Simulation summary

compound & symmetry & theory & result \\
\hline
Mg3Zn3S5Se & P3m1 & LAK & hole mass (harmonic mean over directions) 0.524 m_e \\
ScInN2 & P3m1 & PET-MAD-S 1.6 (machine-learned potential) & volume 15.0 Å³/atom \\